First-principles data

We ran r2SCAN+rVV10 on the reaction Si-H* + BuSH → Si-SBu* + H2 (BuSH = butanethiol) on Si(100)-(2×1), with one H on each dimer atom (1.18 nm² cell) and found that its interatomic distance across the newly formed S–Si bond in the relaxed product is 2.14 Å.